Simulation summary

When BaF7Fe2 in P-1 is calculated with r²SCAN+U, the magnetization M is 0.10 Bohr magnetons per atom.